Calculated properties

We ran PBE0-D3(BJ) on the gas-phase reaction Ti(tBu)(NMe2)3 → TiH(NMe2)3 + Me2C=CH2 and found that its transition-state imaginary wavenumber (magnitude) is 222 cm-1, its interatomic distance between carbon and hydrogen in the transition state, for the bond that breaks is 1.818 angstrom, its interatomic distance between titanium and carbon in the transition state, for the bond that breaks is 2.524 angstrom and its forming Ti-H bond length in the transition state is 1.712 angstrom.
When the gas-phase reaction AsH2(OiPr) → AsH + iPrOH is calculated with PBE0-D3(BJ), the transition-state imaginary wavenumber (magnitude) is 1509 cm-1, the interatomic distance between arsenic and hydrogen in the transition state, for the bond that breaks is 1.654 angstrom, the interatomic distance between arsenic and oxygen in the transition state, for the bond that breaks is 2.024 angstrom and the forming O-H bond length in the transition state is 1.276 angstrom.
When the gas-phase reaction SeH(OEt) → SeH(OH) + C2H4 is calculated with PBE0-D3(BJ), the transition-state imaginary wavenumber (magnitude) is 1567 cm-1, the interatomic distance between carbon and hydrogen in the transition state, for the bond that breaks is 1.395 angstrom, the interatomic distance between oxygen and carbon in the transition state, for the bond that breaks is 1.905 angstrom and the forming O-H bond length in the transition state is 1.239 angstrom.
We ran PBE0-D3(BJ) on the gas-phase reaction Ge(NiPr2)4 → Ge(NHiPr)(NiPr2)3 + propene and found that its transition-state imaginary wavenumber (magnitude) is 882 cm-1, its interatomic distance between carbon and hydrogen in the transition state, for the bond that breaks is 1.703 angstrom, its interatomic distance between nitrogen and carbon in the transition state, for the bond that breaks is 1.591 angstrom and its forming N-H bond length in the transition state is 1.136 angstrom.
We ran PBE0-D3(BJ) on the gas-phase reaction AlH(CH3)Cl → Al(CH3) + HCl and found that its TS imaginary mode frequency (absolute value) is 790 cm-1, its Al-Cl separation at the saddle point for the dissociating bond is 2.62 angstrom, its Al-H separation at the saddle point for the dissociating bond is 1.752 angstrom and its Cl-H bond length in the transition state (forming bond) is 1.569 angstrom.
We ran ωB97M-V on the gas-phase reaction Zr(MeCp)2Me(OMe) + NH3 → Zr(MeCp)2Me(NH2) + MeOH and found that its transition-state imaginary wavenumber (magnitude) is 201 cm-1, its interatomic distance between nitrogen and hydrogen in the transition state, for the bond that breaks is 1.485 angstrom, its interatomic distance between zirconium and oxygen in the transition state, for the bond that breaks is 2.288 angstrom, its forming O-H bond length in the transition state is 1.060 angstrom and its forming Zr-N bond length in the transition state is 2.321 angstrom.
We ran PBE0-D3(BJ) on the gas-phase reaction Sn(dmap)2 + H2O → Sn(OH)(dmap) + Hdmap (dmap: 1-dimethylamino-2-propoxo) and found that its transition-state imaginary wavenumber (magnitude) is 224 cm-1, its interatomic distance between oxygen and hydrogen in the transition state, for the bond that breaks is 1.314 angstrom, its interatomic distance between tin and oxygen in the transition state, for the bond that breaks is 2.487 angstrom, its forming O-H bond length in the transition state is 1.092 angstrom and its forming Sn-O bond length in the transition state is 2.380 angstrom.
We ran PBE0-D3(BJ) on the gas-phase reaction SiMe3(OMe) + HF → SiMe3F + MeOH and found that its transition-state imaginary wavenumber (magnitude) is 338 cm-1, its interatomic distance between fluorine and hydrogen in the transition state, for the bond that breaks is 1.346 angstrom, its interatomic distance between silicon and oxygen in the transition state, for the bond that breaks is 1.869 angstrom, its forming O-H bond length in the transition state is 1.049 angstrom and its forming Si-F bond length in the transition state is 2.007 angstrom.
When the gas-phase reaction SnH3(vinyl) → SnH2 + C2H4 is calculated with PBE0-D3(BJ), the transition-state imaginary wavenumber (magnitude) is 1096 cm-1, the interatomic distance between tin and hydrogen in the transition state, for the bond that breaks is 1.853 angstrom, the interatomic distance between tin and carbon in the transition state, for the bond that breaks is 2.171 angstrom and the forming C-H bond length in the transition state is 1.641 angstrom.
We ran PBE0-D3(BJ) on the gas-phase reaction BiH2(OiPr) → BiH + iPrOH and found that its transition-state imaginary wavenumber (magnitude) is 1452 cm-1, its interatomic distance between bismuth and hydrogen in the transition state, for the bond that breaks is 1.864 angstrom, its interatomic distance between bismuth and oxygen in the transition state, for the bond that breaks is 2.260 angstrom and its forming O-H bond length in the transition state is 1.420 angstrom.
When the gas-phase reaction SiF3(NEt2) → SiF3(NHEt) + C2H4 is calculated with PBE0-D3(BJ), the transition-state imaginary wavenumber (magnitude) is 2088 cm-1, the interatomic distance between carbon and hydrogen in the transition state, for the bond that breaks is 1.415 angstrom, the interatomic distance between nitrogen and carbon in the transition state, for the bond that breaks is 1.982 angstrom and the forming N-H bond length in the transition state is 1.336 angstrom.
We ran PBE0-D3(BJ) on the gas-phase reaction Zr(tBu)Cl3 → ZrHCl3 + Me2C=CH2 and found that its transition-state imaginary wavenumber (magnitude) is 332 cm-1, its interatomic distance between carbon and hydrogen in the transition state, for the bond that breaks is 1.763 angstrom, its interatomic distance between zirconium and carbon in the transition state, for the bond that breaks is 2.574 angstrom and its forming Zr-H bond length in the transition state is 1.839 angstrom.
When the gas-phase reaction NbHCl4 → NbCl3 + HCl is calculated with ωB97M-V (remark: spin-contaminated), the transition-state imaginary wavenumber (magnitude) is 439 cm-1, the interatomic distance between niobium and hydrogen in the transition state, for the bond that breaks is 2.203 angstrom, the interatomic distance between niobium and chlorine in the transition state, for the bond that breaks is 2.653 angstrom and the forming Cl-H bond length in the transition state is 1.344 angstrom.
When the gas-phase reaction SiH2(NEt2)2 + H2O → SiH2(NEt2)(OH) + HNEt2 is calculated with PBE0-D3(BJ), the transition-state imaginary wavenumber (magnitude) is 1044 cm-1, the interatomic distance between oxygen and hydrogen in the transition state, for the bond that breaks is 1.225 angstrom, the interatomic distance between silicon and nitrogen in the transition state, for the bond that breaks is 1.866 angstrom, the forming N-H bond length in the transition state is 1.256 angstrom and the forming Si-O bond length in the transition state is 2.143 angstrom.
When the gas-phase reaction TiBr4 + HF → TiFBr3 + HBr is calculated with PBE0-D3(BJ), the transition-state imaginary wavenumber (magnitude) is 549 cm-1, the interatomic distance between fluorine and hydrogen in the transition state, for the bond that breaks is 1.209 angstrom, the interatomic distance between titanium and bromine in the transition state, for the bond that breaks is 2.764 angstrom, the forming Br-H bond length in the transition state is 1.625 angstrom and the forming Ti-F bond length in the transition state is 1.943 angstrom.
When the gas-phase reaction WO2F2 + SiH4 → WO2HF + SiH3F is calculated with PBE0-D3(BJ), the transition-state imaginary wavenumber (magnitude) is 243 cm-1, the interatomic distance between silicon and hydrogen in the transition state, for the bond that breaks is 1.719 angstrom, the interatomic distance between tungsten and fluorine in the transition state, for the bond that breaks is 2.082 angstrom, the forming W-H bond length in the transition state is 1.827 angstrom and the forming F-Si bond length in the transition state is 1.873 angstrom.